{"compound": "free-standing monolayer h-BN with one H-functionalized pore (six-atom ring vacancy, one H at each of the 6 rim sites) and a single O2 molecule on the sheet", "system": "dissociated and chemisorbed", "method": "HSE06-D3(BJ) on r²SCAN+rVV10 geometries", "remark": "bonds of the sheet break open; the molecule pulls one of the sheet's atoms from its place; one such state, which may not be the lowest", "calculated band gap at Γ for a periodic sheet of 72 atoms [eV]": 5.56}